Simulation summary

With r²SCAN+rVV10, we obtain for rhombohedral Cs₂Ag₂CdCl₆ (R3̄m) a nearest neighbours (Ag–Cl) of 2.45 Å, a nearest neighbours (Cd–Cl) of 2.61 Å and a nearest neighbours (Cs–Cl) of 3.52 Å.
Calculations on Sc8Ge3Se4S (R-3m) with r²SCAN yield a nearest neighbours (Sc–Ge) of 2.67 Å, a nearest neighbours (Sc–S) of 2.69 Å and a nearest neighbours (Sc–Se) of 2.78 Å.
With r²SCAN, we obtain for monoclinic CaCu₃(P₂O₇)₂ (P2₁/c) a nearest neighbours (P–O) of 1.51 Å, a nearest neighbours (Cu–O) of 1.94 Å and a nearest neighbours (Ca–O) of 2.36 Å.
With r²SCAN+rVV10, we obtain for orthorhombic Cs₃RbCl₄ (Cmmm) a nearest neighbours (Rb–Cl) of 3.34 Å and a nearest neighbours (Cs–Cl) of 3.42 Å.
Calculations on monoclinic La₃Au₂Zn₄ (C2/m) with r²SCAN yield a nearest neighbours (Zn–Zn) of 2.59 Å, a nearest neighbours (Au–Zn) of 2.68 Å and a nearest neighbours (La–Zn) of 3.21 Å.
Calculations on monoclinic C₁₄H₁₄N₈NiO₂ (P2₁/c) with r²SCAN+rVV10 yield a nearest neighbours (C–H) of 1.08 Å, a nearest neighbours (N–N) of 1.17 Å, a nearest neighbours (C–O) of 1.22 Å, a nearest neighbours (C–N) of 1.34 Å, a nearest neighbours (C–C) of 1.38 Å and a nearest neighbours (Ni–N) of 2.05 Å.
Calculations on tetragonal GdNpO₄ (P4/mmm) with r²SCAN+U yield a nearest neighbours (Np–O) of 2.28 Å and a nearest neighbours (Gd–O) of 2.37 Å.
Calculations on monoclinic La₅Sn (C2/m) with r²SCAN yield a nearest neighbours (La–La) of 3.32 Å and a nearest neighbours (La–Sn) of 3.47 Å.